{"compound": "Ni3 Pd1 Si4", "space_group": "Amm2, no. 38", "system": "-1% biaxial strain in the (100) plane", "method": "DFT-r2SCAN", "e-ph coupling constant": 0.259, "electron MFP at 300 K [nm]": 12.89}